crystal  system  functional  remark  result
bare Ru(0001) slab  bis(cyclopentadienyl)cobalt adsorbed on a full inhibitor layer of acetic acid (bound by AcOH → C2H3O2* + ½ H2; 7.6 per nm²), less one molecule per cell,, 1.57 nm² cell  r2SCAN+rVV10  not checked against measurements  molecular ΔE_ads (negative for binding) -0.45 eV
amorphous HfO₂ with 6.7 OH per nm² after the reaction O-H* + MoCp2H2 → O-MoH(C₅H₅)₂* + H₂  reaction MoH(C5H5)2* + H2 → MoH2(C5H5)* + CpH, 1.19 nm² cell, gas at 10 Pa  transition-state theory on r2SCAN+rVV10  not checked against measurements; a lower path may exist; one patch of a glass that a learned potential made; the reference surface relaxed to a lower form; with estimated vibrations  base-10 logarithm of the Arrhenius A factor for reaction from the adsorbed precursor state in s⁻¹ at 250 °C 12.5; log10 of the rate constant from the adsorbed state in s⁻¹ at 250 °C -4.3
bare Cu(111) slab  reaction HfCp(OMe)3 → Hf(OMe)3* + C5H5* (HfCp(OMe)3 = (cyclopentadienyl)trimethoxohafnium) at a full inhibitor layer of aniline (bound by aniline → C6H6N* + ½ H2; 5.4 per nm²), less one molecule per cell,, 1.48 nm² cell  rev-vdW-DF2//r2SCAN+rVV10  not checked against measurements; from a constrained structure, not a true saddle; the top may be a constrained point on the way into the layer  saddle-point energy relative to the isolated reactants 1.56 eV; shift of the transition-state energy by the inhibitor, inhibited less uninhibited surface, each at its best site 1.59 eV
pristine TiN(100)  reaction [C4H9S]* + InMe3 → Me* + [C4H9S]InMe2 (InMe3 = trimethylindium) at a full inhibitor layer of butanethiol (bound by BuSH → C4H9S* + ½ H2; 5.6 per nm²), 1.78 nm² cell  r2SCAN+rVV10  not checked against measurements; from a constrained structure, not a true saddle; the constraint may raise the top; the reference layer relaxed to a lower form  saddle-point energy relative to the isolated reactants 1.57 eV
amorphous SiO₂ with 4.1 OH/nm²  reaction [C6H5O3P]H* + HfCl4 → [C6H5O3P]HfCl3* + HCl at a full inhibitor layer of phenylphosphonic acid (bound by PhPO3H2 + OH* → PC6H6O3* + H2O; 3.4 per nm²), 1.45 nm² cell  r2SCAN+rVV10  not checked against measurements; a chelated product may be lower; one patch of a glass that a learned potential made; the slab has a lower form  reaction energy from the separated reactants to the separated products 0.28 eV
bare W(110)  reaction WF6 → WF5* + F* at a full inhibitor layer of butanethiol (bound by BuSH → C4H9S* + ½ H2; 6.1 per nm²), less one molecule per cell,, 1.48 nm² cell, gas at 10 Pa  transition-state theory on r2SCAN+rVV10  not checked against measurements; a lower path may exist; from a constrained structure, not a true saddle; the inhibitors move aside, over an unknown barrier; the reference layer relaxed to a lower form; the top may be a constrained point on the way into the layer; with estimated vibrations  Arrhenius parameter E_a for the rate constant from the adsorbed state at 400 °C 1.11 eV; base-10 logarithm of the Arrhenius A factor for reaction from the adsorbed precursor state in s⁻¹ at 400 °C 14.4; log10 of the rate constant from the adsorbed state in s⁻¹ at 400 °C 6.1; log10 of the rate constant of the reverse reaction in s⁻¹ at 400 °C 1.2; log10 of the one-way (forward) rate per site in s⁻¹ at 400 °C, with no reverse reaction 4.1
bare Mo(110) slab  reaction C4H10N* + H2 → BuNH2 + H* at a full inhibitor layer of butylamine (bound by BuNH2 → C4H10N* + ½ H2; 5.9 per nm²), 1.54 nm² cell  RPBE//r2SCAN+rVV10  r2SCAN+rVV10 missed its lab check on layers' densities and losses  adsorbed-product state energy with respect to the isolated reactants -0.13 eV; reaction energy from the separated reactants to the separated products -1.03 eV; gaseous product desorption energy -0.89 eV
Si₀.₅Ge₀.₅(100) with OH on each dimer's Si and H on its Ge, on alternate sides of the row  reaction Ge-H* + MoCl5 → Ge-MoCl4* + HCl, 1.22 nm² cell  r2SCAN+rVV10  this method missed its lab check on barriers; a higher saddle may lie on the way; an unconfirmed saddle; one random arrangement of the alloy  barrier height measured from the adsorbed state 0.84 eV; saddle-point energy relative to the isolated reactants -0.82 eV